Simulation summary

## homogeneous gas reaction in which SnCl$_4$ and SiH(CH$_3$)$_3$ swap ligands to yield SnHCl$_3$ and SiCl(CH$_3$)$_3$
ωB97X-D3(BJ) results
reaction entropy at 298 K and 1 bar: 11.2 J/(mol K)
zero-point contribution to the reaction enthalpy: -1.6 kJ/mol

## amorphous 3:1:1 indium-gallium-zinc oxide, In atom (bonded to 6 O at 2.12 to 2.25 Å) (the lower in coupling of 2 such), quenched structure 7, no defects
r2SCAN results
remark: such values missed their lab check, which had only other elements; a learned potential made the glass
quadrupole coupling C_Q of ¹¹⁵In: -157 MHz
field-gradient asymmetry η: 0.32

## amorphous 3:1:2 indium-gallium-zinc oxide, O atom (bonded to 3 In and 1 Ga; 3.31 Å from the defect) at an O vacancy holding two H (charge 0; as two H on metals; the missing O was bonded to 1 In and 2 Zn; nearest metals Zn at 2.0 Å, In at 2.0 Å, Zn at 2.3 Å, In at 3.2 Å and Ga at 3.5 Å)
HSE06 on r2SCAN geometries results
remark: such values missed their lab check; a learned potential made the glass
quadrupole coupling C_Q of ¹⁷O: -1.31 MHz

## amorphous gallium-zinc oxide (5:1 Ga:Zn), O atom (bonded to 3 Ga; 2.70 Å from the defect) at interstitial H (charge -1; as H on metal; nearest metals Ga at 1.5 Å, Zn at 2.0 Å, Ga at 3.0 Å, Ga at 3.3 Å and Ga at 3.3 Å)
LAK on r2SCAN geometries results
remark: such values missed their lab check; a learned potential made the glass; usually not the lowest form at this charge; includes a lasting rearrangement of the glass
quadrupole coupling C_Q of ¹⁷O: 6.27 MHz

## gallium monophosphide, N-on-P substitution adjacent to a Si-on-Ga substitution, charge 0, spin 1/2, about Cs symmetry, nucleus: Ga with 1 N at 2.14 Å and 3 P at 2.39 to 2.40 Å, 3.32 Å from the atom with the most spin, mean of 2 alike
DD-PBE0 on HSE06 geometries results
remark: probably depends on the cell's size; the isotropic part lacks core polarization
isotropic ⁶⁹Ga hyperfine coupling a: 502 MHz
axial ⁶⁹Ga hyperfine coupling b (A∥ = a + 2b): 9.74 MHz

## reactant complex of the gas-phase reaction Al(CH3CH(CH3)O)(CH3)2 + Si(NH2)(OSiH3)3 → Al(CH3CH(CH3)O)(CH3)(NH2) + Si(CH3)(OSiH3)3, singlet; second reactant: a molecular model of an amino group on oxide; surface modeled: silicon oxynitride
ωB97X-D3(BJ) results
Al-C distance (bond that the reaction breaks): 1.97 Å
Al-C Mayer bond order (bond that the reaction breaks): 1.16
Si-N distance (bond that the reaction breaks): 1.77 Å
Si-N Mayer bond order (bond that the reaction breaks): 1.04
Al-N distance (bond that the reaction forms): 2.04 Å
Al-N Mayer bond order (bond that the reaction forms): 0.56

## GaAs (F-43m) at a substitutional Sn doping level of 3.4×10²⁰ cm⁻³ (As-site dopant fraction x = 1.56%), periodically doped with neutral impurities, r2SCAN cell parameters from before doping, excluding SOC
TASK on r2SCAN geometries results
remark: not checked against measurements; its carriers are neither clearly free nor bound; the valence band edge is ill-defined
computed mean energy of the impurity band in the gap (above the valence band edge): 0.07 eV
computed bottom of the impurity band in the gap (above the valence band edge): 0.01 eV
computed top of the impurity band in the gap (above the valence band edge): 0.19 eV
filling of the impurity band in the gap: 72 %
share on Sn of the impurity band in the gap: 15 %
share on Sn's neighbors of the impurity band in the gap: 13 %

## bilayer of WSiGeN4 (N-Si-N-W-N-Ge-N from the bottom) on MoSi2N4 sliding from AbBcBbA BaAcAaB to AbBcBbA CbBaBbC stacking, stacking notation starts at the bottom, capitals mark anions, common in-plane lattice imposed on the layers
r2SCAN+rVV10 results
remark: not checked against measurements
interlayer binding energy (in AbBcBbA BaAcAaB stacking): 29.81 meV/Å²
sliding barrier (out of AbBcBbA BaAcAaB stacking): 44.97 meV per unit cell
sliding barrier per area (out of AbBcBbA BaAcAaB stacking): 6.102 meV/Å²
sliding barrier (out of AbBcBbA CbBaBbC stacking): 0.60 meV per unit cell
peak interlayer shear stress (out of AbBcBbA BaAcAaB stacking): 1275 MPa

## antipolar orthorhombic (Pbca) Hf0.5Zr0.5O2 with Se on 1.56% of the anion sites, cell and ions relaxed to zero stress, single Hf$_{16}$Zr$_{16}$O$_{63}$Se SQS cell
HSE06 on r2SCAN+rVV10 geometries results
remark: not checked against measurements
highest filled level relative to the polar Pca21 phase's (aligned at the anions): 0.11 eV
lowest empty level relative to the polar Pca21 phase's (aligned at the anions): -0.02 eV

## ZrC in Fm-3m, O trapped at a vacancy of Zr, O next to 5 Zr, host C displaced off the lattice sites, including the vacancy's formation, O taken from O2 gas, removed Zr referred to the pure element
r2SCAN+rVV10 on rescaled r2SCAN geometries results
remark: not checked against measurements
solution energy (without zero-point energy): 2.43 eV
solution energy (with zero-point energy from r2SCAN): 2.45 eV

## sinoite (disilicon dinitride oxide), Au at an interstitial site, at the lowest point of the migration energy curve
HSE06 results
remark: not checked against measurements
relaxation volume (charge +1, Fermi level at the valence band top): 1.3 Å³
relaxation volume (charge +1, Fermi level at the conduction band bottom): 10.6 Å³

## bare In0.5Ga0.5As(110), etch step *AsH2 + *AsH → *As + AsH3(g) (AsH3 forming from AsH2 and a neighbouring AsH; once the site has reacted with 3 HBr), 1.46 nm² cell
r2SCAN+rVV10 results
remark: the alloy is an ordered stand-in
As-H distance at the transition state (a bond that the reaction forms): 2.01 Å
As-H distance at the transition state (a bond that the reaction breaks): 1.82 Å
As-Ga distance at the transition state (a bond that the reaction breaks): 2.49 Å
As-In distance at the transition state (a bond that the reaction breaks): 3.20 Å
lower bound on the transition state's imaginary frequency: 798 cm-1

## a-InGaZnO$_4$ at a low density of 5.24 g/cm³, O atom (bonded to 1 In and 2 Ga; 2.80 Å from the defect) at an O vacancy holding two H (charge 0; as two H on metals; the missing O was bonded to 1 In, 1 Ga and 1 Zn; nearest metals Ga at 1.7 Å, Zn at 2.0 Å, In at 2.6 Å, Zn at 3.0 Å and In at 3.6 Å)
HSE06 on r2SCAN geometries results
remark: such values missed their lab check; a learned potential made the glass; includes a lasting rearrangement of the glass
quadrupole coupling C_Q of ¹⁷O: 5.69 MHz

## 3C-carborundum in F$\bar{4}$3m, Au-on-Si substitution, 3C polytype, charge -1, spin 1, about C3v symmetry, nucleus: Au with 4 C at 2.11 to 2.14 Å, part of the defect and with the most spin
DD-PBE0 on HSE06 geometries results
remark: the ground state is unsure
net spin on the atom (in its Voronoi cell): 0.419 electrons

## bare α-Fe2O3(01-12), reaction Fe(hfac)2* + Hhfac(g) → Fe(hfac)3* + H* (on O) at a top Fe atom (originally bonded to 5 O), 1.35 nm² cell
r2SCAN+rVV10 results
remark: not checked against measurements; a state may be metastable; crowded by its periodic images
reaction energy of the ligand's uptake: -2.02 eV

## Si-H bond oxidation by H$_2$O$_2$ in aqueous solution (Si cluster model SiH(SiH$_3$)$_2$-H), 1 M etchant, +4 explicit H2O, multi-step oxidation
ωB97M-V/C-PCM//B3LYP-D4 results
remark: this method missed its lab check
Gibbs energy barrier at 25 °C (largest rise from the reactants or any minimum reached first): 146.3 kJ/mol
log10 of the Eyring rate per bond in s⁻¹ (25 °C, 1 mol/L of etchant): -12.8

## amorphous gallium-zinc oxide (1:2 Ga:Zn), Zn atom (with a share of the trapped electrons; neighbours O at 1.89, 2.03 and 2.28 Å; nearest metal Zn at 2.47 Å; 3.88 Å from the defect) at interstitial H (charge -1; as a hydroxyl; nearest metals Zn at 2.4 Å, Zn at 2.4 Å, Zn at 2.7 Å, Zn at 2.9 Å and Ga at 3.3 Å)
r2SCAN ΔSCF results
remark: not checked against measurements; a learned potential made the glass; metals trap two of the electrons, and in HSE06 such forms are almost never as stable as charge +1; includes a lasting rearrangement of the glass; without the cell's charged background, about 0.2 eV higher per unit of positive charge
core-level Zn 2p binding-energy shift (relative to its element's mean in the defect-free film): 0.09 eV

## N on O's site near the interface of amorphous HfO2 on amorphous SiO2, 1.3 Å into the amorphous HfO2 from interface 1, at a site bonded to 3 Hf
HSE06 results
remark: one site in one model; a metastable level; a nearby site is lower; a lower state of another sort isn't counted; includes a wider rearrangement of the stack; not converged with the cell's size; an unsure charge correction; this method missed its lab check; includes rebonding
vertical level above valence band of amorphous HfO2 (charge +4 to +3): 4.03 eV
relaxation energy after the vertical transition (charge +4 to +3): 2.32 eV
mass-weighted displacement ΔQ between the charge states (+4/+3): 30.7 amu^½ Å

## amorphous 3:2:1 indium-gallium-zinc oxide, O atom (bonded to 1 In, 1 Ga and 2 Zn; 2.22 Å from the defect) at an O vacancy (charge +2; the missing O was bonded to 1 In and 2 Ga; nearest metals Ga at 1.9 Å, Ga at 2.1 Å, In at 2.1 Å, In at 3.3 Å and Ga at 3.5 Å)
LAK on r2SCAN geometries results
remark: such values missed their lab check; a learned potential made the glass; includes a lasting rearrangement of the glass
quadrupole coupling C_Q of ¹⁷O: 3.47 MHz

## amorphous 2:1:2 indium-gallium-zinc oxide, O atom (bonded to 3 In; 3.03 Å from the defect) at an O vacancy holding one H (charge +1; as H on metal; the missing O was bonded to 2 Ga and 1 Zn; nearest metals Ga at 1.7 Å, Zn at 2.1 Å, Ga at 2.8 Å, Zn at 2.9 Å and In at 3.4 Å)
LAK on r2SCAN geometries results
remark: such values missed their lab check; a learned potential made the glass; includes a lasting rearrangement of the glass
quadrupole coupling C_Q of ¹⁷O: 3.96 MHz

## zincblende aluminum monophosphide in F$\bar{4}$3m, F at an interstitial site, q = -1, defect density 1×10²⁰ cm⁻³, RTA at 300 K, without phonon-carrier scattering
r2SCAN + T-matrix and Boltzmann transport results
remark: this method missed its lab check on dopants that give free carriers; the defect's scattering is probably a little low; rough, as an atom is too loosely held to be harmonic
phonon frequency (below which 50% of the heat is carried): 2.8 THz
phonon mean free path (below which 50% of the heat is carried): 100 nm

## Cl on O's site in amorphous In-Zn oxide (In:Zn = 1:5), at an O site originally bonded to Zn at 1.94 Å, Zn at 1.94 Å, Zn at 2.03 Å, Zn at 2.14 Å, Fermi level at the conduction band minimum, against ½Cl2 and ½O2
HSE06 results
remark: a learned potential made the glass; not checked against measurements; one site in one model; includes a lasting rearrangement of the glass
formation energy (charge +1): 0.57 eV

## Ti(CH3CH(CH2)O)(CH3CH(CH3)O)3 adsorbed on Si/Ti-terminated C54-TiSi2(131) (axes a < b < c)
RPBE//rev-vdW-DF2 results
remark: the same calculation in rev-vdW-DF2 missed its lab check
formation energy (against Ti(s), CH4(g), H2O(g) and H2(g)): 6.39 eV

## the aqueous reaction NH2OH + SiH2(OH)(SiH3) → SiH2(OH)(ONH2) + SiH4, undissociated molecules at 1 mol/L in pure water, no explicit solvent
PBE0-D3(BJ)/SMD//B3LYP-D4 results
remark: checked against only a few measurements
Gibbs energy of reaction at 25 °C: -86.2 kJ/mol

## amorphous indium-zinc oxide (2:1 In:Zn), Zn atom (bonded to 4 O; 2.14 Å from the defect) at interstitial H (charge -1; as a hydroxyl; nearest metals Zn at 2.1 Å, Zn at 2.4 Å, In at 2.7 Å, In at 2.8 Å and In at 2.9 Å)
LAK on r2SCAN geometries results
remark: such values missed their lab check; a learned potential made the glass; it may ionize in a larger cell; metals trap two of the electrons, and in HSE06 such forms are almost never as stable as charge +1
quadrupole coupling C_Q of ⁶⁷Zn: 36.9 MHz

## bare Ir(111), surface Ir atom (bonded to 9 Ir, and to Cu of the adsorbate; level with the adsorbate-free surface's top heavy atom; one of 3 alike) beside the adsorbed product of the step Cu(acac)2 → Cu(acac)* + acac*, coverage 0.98 per nm²
r2SCAN+rVV10 results
remark: the product may have lower forms
shortest bond length Ir-Ir: 2.66 Å
longest bond length Ir-Ir: 2.72 Å
bond length Ir-Cu (to the adsorbate): 2.66 Å

## chromium at the Σ9 (221)[1$\bar{1}$0] symmetric tilt grain boundary in bcc molybdenum, 1 solute atom per 0.89 nm²
RPBE results
remark: the same calculation in r2SCAN missed its lab check
segregation energy from a substitutional site in bulk Mo (negative if bound) (most stable site): -0.82 eV

## Ni2Al3 in P-3m1, free-standing 2.84 nm thick (10-10) film, 25 atomic layers, both faces Al-terminated, 300 K, current along [0001]
r2SCAN results
remark: not checked against measurements
ballistic conductance per width (Fermi level shifted by -0.2 eV): 14.2 G₀/nm
ballistic conductance per width (Fermi level shifted by -0.1 eV): 13.1 G₀/nm
ballistic conductance per width (Fermi level shifted by +0.1 eV): 12.6 G₀/nm
ballistic conductance per width (Fermi level shifted by +0.2 eV): 13.6 G₀/nm

## bare Ge(100), with buckled dimers (p(2×2)), band of the skeletal bend at N bonded to two C, Ge and Hf (mixed with the skeletal bend at Ge bonded to three Ge and N; skeletal bend at CH2 bonded to C and N; the 3rd highest in wavenumber of 3 such; one mode per cell) at the reacting site after the step Hf(NEtMe)4 → Hf(NEtMe)3* + NEtMe*, 1.3 nm² cell
PBEsol results
remark: not checked against measurements; another conformer than in r2SCAN+rVV10; the product may have lower forms
infrared intensity (per cell, field normal to the surface): 0.4 km/mol

## Ge$_4$SeS$_3$ in P$\bar{1}$, Sb-on-Ge substitution, chemically ordered alloy, 2i position bonded to 3 sulfur atoms at 2.44 Å on average, referenced to the pure elemental phases
rev-vdW-DF2 with HSE06 band edges results
remark: not checked against measurements
formation energy with Fermi level in mid gap: 0.71 eV
most stable charge with Fermi level in mid gap: 1 e

## SnO$_2$ in the amorphous state, one Ne atom, at one cell's bottleneck, in a ring of 4 Sn and 4 O atoms, centred 1.66 Å from the nearest atom of the undisturbed glass, closest contact Ne to O 2.08 Å
transition-state theory on r2SCAN+rVV10 results
remark: not checked against measurements; a learned potential made the glass; bonds of the glass change; uncertain by an order of magnitude or more; a real film may be far more permeable
log10 of the permeability in mol/(m s Pa) (that cell's, dilute gas, 25 °C): -60.5
log10 of the permeability in mol/(m s Pa) (that cell's, dilute gas, 200 °C): -43.4
log10 of the permeability in mol/(m s Pa) (that cell's, dilute gas, 400 °C): -34.7

## amorphous In-Ga-Zn oxide (In:Ga:Zn = 2:2:1), random O atom, defect-free
r2SCAN with half a core hole results
remark: such values missed their lab check; a learned potential made the glass
centroid of the O K-edge absorption (over 528 to 548 eV, with 1 eV broadening, calibrated to ZnO's measured peak, mean over 64 sites): 538.76 eV
centroid of the O K-edge absorption (over 528 to 548 eV, with 1 eV broadening, calibrated to ZnO's measured peak, lowest of 64 sites): 538.13 eV
centroid of the O K-edge absorption (over 528 to 548 eV, with 1 eV broadening, calibrated to ZnO's measured peak, highest of 64 sites): 539.53 eV
scatter (1σ) of the centroid of the O K-edge absorption (over 64 sites): 0.31 eV
centroid of the O K-edge absorption (over 528 to 548 eV, with 1 eV broadening, calibrated to ZnO's measured peak, mean over the 11 sites where it's bonded to 2 In and 1 Ga): 538.57 eV
centroid of the O K-edge absorption (over 528 to 548 eV, with 1 eV broadening, calibrated to ZnO's measured peak, mean over the 5 sites where it's bonded to 2 In, 1 Ga and 1 Zn): 538.89 eV